Computed values

Q: What does r2SCAN give for Yb<sub>3</sub>Ag<sub>2</sub> in P4/mbm?
A: The DOS at the Fermi level is 0.98 per eV per atom.

Task: estimate the r2SCAN result for Mg<sub>2</sub>MnAu<sub>8</sub> in C2/m.
Answer: DOS at the Fermi level 0.26 per eV per atom

Task: estimate the r2SCAN result for Zr<sub>6</sub>MoPd in I4/mmm.
Answer: DOS at the Fermi level 1.12 per eV per atom

Task: estimate the r2SCAN result for Pd<sub>5</sub>Pt<sub>2</sub>Al in Pbam.
Answer: DOS at the Fermi level 1.10 per eV per atom